Compound & System & Theory & Remark & Result \\
\hline
SiO2 film on (1-100)-oriented 4H-SiC & O atom (bonded to 1 C at 1.52 Å and 2 Si at 1.83 to 1.91 Å; 4.5 Å from the defect's centre; 1.0 Å into the amorphous SiO2 from the interface) at an O vacancy (charge +2; 0.3 Å into the amorphous SiO2 from the interface) in a stack & HSE06 ΔSCF & atoms' shifts narrowly missed their lab check; one small model of the interface & O 1s chemical shift relative to the same atom in the absence of the defect 2.64 eV \\
pristine GaAs(001) c(4×4)β & reaction CCl4(g) → CCl3* + Cl* (dissociative adsorption) at the two atoms of one dimer (bare As and bare As), middle dimer in its block, cell area 1.28 nm² & r2SCAN+rVV10 & - & ΔE_ZPE of adsorption, prior to reaction 0.01 eV; zero-point vibrational contribution to the energy of reaction, with the separated reactants as the zero of energy and the product as the final state 0.00 eV \\
α-cristobalite SiO2(101) with a single-silanol surface concentration of 4.9 × 10¹⁴ cm⁻² & reaction O-H* + ZrCp(NMe2)3 → O-Zr(NMe2)3* + CpH (first ligand exchange), in-plane supercell area of 1.63 nm² & r2SCAN+rVV10 & this method missed its lab check on barriers; a barrierless path may exist; a higher saddle may lie on the way & E_act (adsorbed reactants → TS) 0.83 eV; E_TS relative to the separated reactants -0.28 eV \\
reaction Ru(EtCp)(dmpd)* → Ru(EtCp)* + dmpd* on Ru(10-15) precovered with 1.2 (EtCp) per nm² & 1.69 nm² cell, dmpd: 2,4-dimethylpentadienyl & rev-vdW-DF2 & this method missed its lab check on clean surfaces' barriers; the clean surface was searched harder than the layer & change in apparent activation energy relative to the clean surface, both measured from the gas phase 0.25 eV \\